First-principles data

VMoSe2Te2 (P3m1); vdW-DF-cx; net magnetization: 0.14 μB/atom